First-principles data

formula, symmetry, functional, shear modulus μ [GPa], tensile modulus [GPa]
orthorhombic SmTiO2N, "Pmc21, no. 26", r2SCAN meta-GGA, 107, 272
rhombohedral Sc6UO12, "R-3, no. 148", r2SCAN meta-GGA, 71, 188
CdAl2SiP4, Cmc21, r2SCAN meta-GGA, 45, 115
cubic MnCoNiSi, "F-43m, no. 216", r2SCAN meta-GGA, 96, 248
rhombohedral Mg2GaSbO6, "R3, no. 146", r²SCAN+rVV10, 94, 238
cubic PbO2, "Fm-3m, no. 225", r2SCAN meta-GGA, 32, 89
orthorhombic Sc6Hf2Zr, "Amm2, no. 38", DFT (PBEsol), 41, 104
hexagonal ordered AcTe0.5Se0.5, "P63/mmc, no. 194", r²SCAN+rVV10, 28, 74
tetragonal Y2NF3, "I-42d, no. 122", r²SCAN+rVV10, 57, 149
tetragonal FeRh2Zn, "P4/mmm, no. 123", r2SCAN meta-GGA, 96, 250
Mg7Pt23Au4, Cmmm, r2SCAN meta-GGA, 67, 180
Hf5Tl2B8, P-6m2, r2SCAN meta-GGA, 102, 254